Computed values

[LDA] Ba2ZrNbO6 (Fm-3m, #225), Fe-on-Nb substitution, 1-in-4 replacement (remark: doubtful: it includes the strain energy of another functional's geometry): substitution energy = 3.2 eV
[SevenNet-0 (machine-learned potential)] Pt2S2SeTe (P3m1, #156), P-on-S substitution (site 2 of 2), 1-in-8 replacement (remark: doubtful: it includes the strain energy of another functional's geometry): substitution energy = 0.2 eV
[PBEsol] GeSi4 (R-3m, #166), B-on-Si substitution (site 3 of 4), 1-in-32 replacement: substitution energy = 0.8 eV
[PBE] Mg6AgIn (P4/mmm, #123), Li-on-Mg substitution (next to 4 In and 8 Mg), 1-in-24 replacement: substitution energy = -0.3 eV